3C-silicon carbide (space group F4̄3m, cubic), Zn incorporated on the Si sublattice (ZnSi), spin state with total moment 1 μB for defect charge -1 and 0 μB for defect charge -2 / HISS + one-dimensional multiphonon theory with HSE06 coupling (remark: such values missed their lab check badly, and real capture can be far faster) / direct multiphonon electron capture cross-section at 300 K, charge state -1: 2.8e-19 cm²
Ge_Ga-substituted α-Ga₂O₃ (R-3c) at an Ge fraction of 1.56% on the Ga site, 6.5×10²⁰ cm⁻³, periodic dopants in the neutral charge state, lattice vectors of the r2SCAN-relaxed undoped host, spin-orbit effects omitted / DFT-r2SCAN (remark: the same calculation in HSE06 missed its lab check) / computed ΔE_g on doping (host-like band edges): -0.055 eV
CH₃ adsorbed on Si-terminated PtSi(011) (b < a < c) precovered with 17.7 Pt nm⁻², slab area 1.58 × 10⁻¹⁴ cm² per cell / r2SCAN+rVV10//rev-vdW-DF2 (remark: the same calculation in rev-vdW-DF2 missed its lab check on clean surfaces) / adsorption energy (negative values indicate binding): -2.08 eV / adsorption energy difference from the bare surface (positive if weaker): 1.00 eV
beta-gallium(III) oxide, defect pair of Li incorporated on the Ga sublattice and N incorporated on the O sublattice (LiGa–NO), charge +1, spin 1, on the Ga site with 4 O at a mean 1.84 Å and the O site with 3 Ga at a mean 1.91 Å, about C1 symmetry, nucleus: O with 1 N at 1.27 Å, 1 Li at 1.92 Å and 1 Ga at 1.99 Å, 1.27 Å from the atom with the most spin / DD-PBE0 on HSE06 geometries / ¹⁷O isotropic hyperfine coupling constant: -24.0 MHz / uniaxial hyperfine constant b of the oxygen-17 nucleus (A∥ = a + 2b): 18.3 MHz / ¹⁷O quadrupolar coupling constant C_Q: -9.16 MHz / spin density integrated over the atom's Voronoi cell: 0.396 electrons
amorphous oxide with a metal composition of In:Ga:Zn = 2:3:1, metal atom (of those within 4 Å) whose 1s level changes most at interstitial H (charge +1) / HSE06 on r2SCAN geometries (remark: such values missed their lab check, which had only other elements; a learned potential made the glass; some sites aren't minima in HSE06; some sites include a lasting rearrangement of the glass) / 12-site mean of the magnitude of C_Q = eQV_zz/h for In-115 where the atom in question is In: 231 MHz / unsigned quadrupolar coupling C_Q of the ¹¹⁵In nucleus, lowest value among 12 sites where the species is In: 89 MHz / max. absolute ¹¹⁵In QCC (C_Q, 12 In sites): 524 MHz / 1σ scatter of absolute ¹¹⁵In C_Q values over 12 sites occupied by In: 122 MHz / ¹¹⁵In C_Q magnitude (mean of the 3 sites with 5 O neighbors): 381 MHz / ¹¹⁵In C_Q magnitude (mean of the 8 sites with 6 O neighbors): 174 MHz
gaseous Cu(OH)(iPr-amd), name: (N,N'-diisopropylacetamidinato)(hydroxo)copper / G0W0@ωB97X-D3(BJ)//ωB97X-D3(BJ) (remark: not checked against measurements) / vertical ionization energy from occupied level 25 (counted from the HOMO, degenerate levels as one): 13.0 eV / vertical ionization energy from occupied level 26 (counted from the HOMO, degenerate levels as one): 13.3 eV / vertical ionization energy from occupied level 27 (counted from the HOMO, degenerate levels as one): 13.5 eV / vertical ionization energy from occupied level 28 (counted from the HOMO, degenerate levels as one): 13.6 eV / vertical ionization energy from occupied level 29 (counted from the HOMO, degenerate levels as one): 13.7 eV / vertical ionization energy from occupied level 30 (counted from the HOMO, degenerate levels as one): 13.8 eV
bare Rh(111) substrate, ordered monolayer of the thiol C6H6S (R-SH → RS* + ½ H2, R = phenyl), areal density 4.6 nm⁻², 2-molecule supercell / BEEF-vdW on rev-vdW-DF2 geometries (remark: this kind of calculation missed its lab check; such changes were mostly too negative) / overlayer-induced change in work function ΔW: -2.05 eV
amorphous indium zinc oxide with an atomic In:Zn ratio of 1:2, O atom (bonded to 2 In and 1 Zn; 3.66 Å from the defect) at an O vacancy with two H 4.1 and 4.2 Å away (charge 0; as two H on metals; the missing O was bonded to 4 In; the metals nearest to the vacant site are In at 2.3 Å, In at 2.6 Å, In at 2.6 Å, In at 2.8 Å and Zn at 3.0 Å) / HSE06 on r2SCAN geometries (remark: such values missed their lab check; a learned potential made the glass) / ¹⁷O C_Q: 3.82 MHz
adsorbed CH₃CH₂O on Ir(111) with preadsorbed CO at 7.8 per nm², slab area 1.03 × 10⁻¹⁴ cm² per cell / RPBE//rev-vdW-DF2 (remark: the same calculation in rev-vdW-DF2 missed its lab check on clean surfaces) / formation energy E_f with respect to gaseous CH₄, H₂O and H₂: 3.22 eV / adsorption energy difference from the bare surface (positive if weaker): 0.58 eV
layered hexagonal (held flat) Al0.67Sc0.33N with Mg on 2.08% of the cation sites and Si on 2.08% of the cation sites, stress-free, one quasi-random Al30Sc16SiMgN48 cell / r2SCAN+rVV10 / Bader charge of Al (average): 2.51 e / Bader charge of Sc (average): 1.88 e / Bader charge of Mg (average): 1.70 e / Bader charge of Si (average): 3.12 e / Bader charge of N (average): -2.29 e
breakdown of W(C₆H₆)₂ already adsorbed on tungsten (110) into W(C₆H₆)* and C₆H₆* / harmonic transition-state theory on rev-vdW-DF2 (remark: this method missed its lab check on barriers; the path may rise further; only an estimate, as no saddle converged) / log10 of the rate constant of the forward reaction in s⁻¹ at 200 °C: 2.4 / log10 of the rate constant of the forward reaction in s⁻¹ at 300 °C: 4.0 / log10 of the rate constant of the forward reaction in s⁻¹ at 400 °C: 5.1 / log10 of the reactive uptake coefficient per gas-surface collision at T = 300 °C: 0.0
TaN (space group P-6m2), Os on Ta's site, rich limits set by the pure elements or spontaneous vacancies, ignoring other compounds / optB86b-vdW on r2SCAN geometries (remark: not checked against measurements) / Os impurity formation energy in the Ta-rich limit, referenced to bulk Os: 4.74 eV / Os impurity formation energy in the N-rich limit, referenced to bulk Os: 2.07 eV
wurtzite beryllia, interstitial Ti (Tiᵢ) diffusion, path: the lowest for long-range travel within one plane, charge +2 / DFT-PBEsol (remark: not checked against measurements) / migration energy barrier: 1.18 eV / activation volume for migration (positive when the barrier increases with pressure): -0.3 Å^3
splitting of surface-bound NiN into adsorbed nickel and nitrogen atoms on Al-terminated NiAl(100) / RPBE//rev-vdW-DF2 (remark: this method puts whole depositions too far uphill) / ΔE of reaction with adsorbates at infinite separation: -0.91 eV
Mg substituting for Si at the (211) twin boundary in C11b WSi2, substituting for Si 1.2 Å from the boundary plane, one solute atom per 0.85 nm² / DFT-r2SCAN (remark: not checked against measurements) / segregation energy relative to a substitutional site in bulk WSi₂ (negative = favorable segregation): -0.06 eV
zinc blende GaN co-doped with 8.33% Li and 16.7% Si on the cation sites, no applied stress, one SQS realization with cell contents Ga₃₆Si₈Li₄N₄₈ / HSE06 on r2SCAN+rVV10 geometries (remark: not checked against measurements) / energy relative to the wurtzite phase: 59.4 meV per formula unit
H:Si₀.₅Ge₀.₅(100)-2×1 with both atoms of every dimer singly H-terminated, band of the bend of GeH bonded to three Si (2 modes per cell) at the reacting site before the step Si-H* + Hf(NEtMe)4 → Si-Hf(NEtMe)3* + HNEtMe, computational cell 1.2 nm² in area / DFT-PBEsol (remark: not checked against measurements; one random arrangement of the alloy) / surface-normal component of the infrared intensity per cell: 0.2 km/mol
disilicon dinitride oxide (Si₂N₂O) (space group Cmc2₁, orthorhombic), B incorporated on the Si sublattice (BSi), spin state with total moment 2 μB for defect charge +1 and 1 μB for defect charge 0 / HISS (remark: this method missed its lab check) / transition level ε(0/+) measured from the VBM: 0.71 eV / transition level ε(0/+) measured down from the CBM: 6.72 eV
hydroxylated monoclinic ZrO₂(1̄11) surface (4.5 bridging OH/nm²), surface Zr atom (bonded to 6 O, and to C of the adsorbate; 1.6 Å below the adsorbate-free surface's top heavy atom) beside intact adsorbed Ru(EtCp)2, surface coverage 0.75 nm⁻² / HSE06 ΔSCF on r2SCAN+rVV10 geometries (remark: its lab check passed, but had no case like this; its calibration, in a metal, may not carry over; less sure for a transition metal in a compound) / BE(Zr 3d5/2) relative to E_vac of the surface prior to adsorption (single-line experimental calibration): 185.91 eV
unsupported 6-cation-layer HfO₂ (010) slab cleaved from the antipolar Pbca phase, indexing cell 10.0 Å × 5.2 Å × 5.0 Å, HF uptake of 2 per 50 Å² per side / r2SCAN+rVV10 (remark: not checked against measurements) / tensile (+) or compressive (−) surface stress along the cell's 5.04 Å axis: 0.08 N/m / surface stress in the in-plane direction orthogonal to the 5.04 Å edge of the surface cell (positive values tensile): -0.18 N/m / absolute in-plane shear surface stress parallel to the 5.04 Å cell edge: 0.00 N/m
anatase titania (space group I4₁/amd, tetragonal), interstitial N (Nᵢ), lowest-energy state along the hop path / DFT-r2SCAN (remark: not checked against measurements) / defect relaxation volume in charge state -1 at E_F = E_VBM: 3.5 Å^3 / relaxation volume in charge state -1 with the Fermi level at the conduction band minimum: 4.1 Å^3
reaction ZrBr₄* + SiH₃* → ZrBr₃* + SiH₃Br* on Si-terminated ZrSi₂(021) (axes c < a < b) / rev-vdW-DF2 (remark: this method missed its lab check; the saddle is only one stage's, and another may be higher; a lower path, on which other bonds change too, may exist; the barrier may be too low, as DFT didn't follow the whole path; DFT didn't follow the whole path) / activation barrier with respect to the separately adsorbed reactants: 1.60 eV
SiH₄* → SiH₃* + H* on F-precovered, Si-terminated tetragonal MoSi₂(112) (9.7 F/nm²), slab area 1.24 × 10⁻¹⁴ cm² per cell / harmonic transition-state theory on r2SCAN+rVV10//rev-vdW-DF2 (remark: the same calculation in rev-vdW-DF2 missed its lab check on clean surfaces' barriers; the surface itself rearranges; the barrier may be too high, as the path starts above the reactants' lowest state; the layer rearranges into a higher form than its reference, and a lower one may exist; may include a further rebuilding of the surface) / log10 of the rate constant of the forward reaction in s⁻¹ at 200 °C: 1.0 / log10 of the rate constant of the forward reaction in s⁻¹ at 300 °C: 2.9 / log10 of the rate constant of the forward reaction in s⁻¹ at 400 °C: 4.2 / log10 k_b (s⁻¹ per site, unit coverages) at 300 °C: 4.0
ordered AlSb₀.₁₂₅As₀.₈₇₅ (space group F4̄3m, cubic), Si incorporated on the Sb sublattice (SiSb), ordered alloy / DFT-HSE06 (remark: may be too deep; not checked against measurements) / transition level ε(−/0) measured from the VBM: 0.28 eV / transition level ε(−/0) measured down from the CBM: 1.38 eV
AlN(0001), with OH on three in four of the top Al atoms and H2O on the rest, after adsorbing 6.0 HCl per nm², 1.00 nm² cell / r2SCAN+rVV10 (remark: a rebuilt layer, which a real surface needn't reach; the polar slab has an unscreened field; the starting surface has a lower form) / ⟨q_Bader⟩ before modification, lifted surface Al bonded to 2 added Cl: 2.52 e / Bader charge after modification (mean), lifted surface Al bonded to 2 added Cl: 2.54 e
hydroxylated α-Al₂O₃(0001) surface (15.3 bridging OH nm⁻²), reaction O-AlH2(NEtMe2)* + H2O → O-AlH(OH)(NEtMe2)* + H2 (co-reactant's ligand exchange; following O-H* + AlH3(NEtMe2) → O-AlH2(NEtMe2)* + H2; the grafted Al is bonded to one O and one OH of the surface), slab model with a 1.37 nm² lateral cell / rev-vdW-DF2//r2SCAN+rVV10 (remark: not checked against measurements) / energy of adsorption before reaction, with negative values for bound states: -0.62 eV
gaseous TaCl4(NEtMe), name: tetrachloro(ethylmethylamido)tantalum / G0W0@ωB97X-D3(BJ)//ωB97X-D3(BJ) (remark: not checked against measurements) / vertical ionization energy from occupied level 19 (counted from the HOMO, degenerate levels as one): 24.8 eV / vertical ionization energy from occupied level 20 (counted from the HOMO, degenerate levels as one): 25.0 eV / vertical ionization energy from occupied level 21 (counted from the HOMO, degenerate levels as one): 28.6 eV
CH3O adsorbed on Al-terminated D023-ZrAl3(110) / rev-vdW-DF2 / shortest O–Al bond length between adsorbate and surface: 1.91 Å / carbon–hydrogen bond length in the adsorbate: 1.10 Å / carbon–oxygen bond length in the adsorbate: 1.45 Å
initially bare GaN(10-10), after adsorbing 4.1 HBr per nm², 0.99 nm² cell / r2SCAN+rVV10 / mean Bader charge of added H bonded to 1 N: 0.41 e / average H-N distance for added H with 1 bonded N neighbors: 1.024 Å
amorphous InGaZnO₄ quenched at 3 K/ps, Ga atom (neighbours O at 1.78, 1.83, 1.85 and 1.95 Å; nearest metal Ga at 3.00 Å; 3.45 Å from the defect) at interstitial H (charge +1; as a hydroxyl; nearest metals In at 2.6 Å, In at 2.6 Å, In at 2.6 Å, Zn at 2.7 Å and Zn at 3.0 Å) / LAK ΔSCF on r2SCAN geometries (remark: not checked against measurements; a learned potential made the glass; without the cell's charged background, about 0.2 eV higher per unit of positive charge) / Ga 2p core-level shift (CLS) from the mean Ga binding energy in the pristine film: 0.16 eV
α-cristobalite SiO2(101) with 4.9 single silanols per nm², band of the O-H stretch of hydrogen-bonded OH bonded to Si (one mode per cell) at the reacting site after the step O-H* + Hf(MeCp)2Me(OMe) → O-Hf(MeCp)Me(OMe)* + MeCpH, 1.6 nm² cell / rev-vdW-DF2 (remark: not checked against measurements; the product may have lower forms) / surface-normal component of the infrared intensity per cell: 300 km/mol
ZrN(100) slab, initially bare, with F surface coverage of 14.3 atoms per square nanometre, removal of one surface atom as ZrF(g), periodic surface cell, 0.84 nm² in area / r2SCAN+rVV10 (remark: not checked against measurements; a rebuilt layer, which a real surface needn't reach; an upper bound; the slab may be too thin) / minimum removal energy over the sites sampled, any ligands coming from the surface: 8.04 eV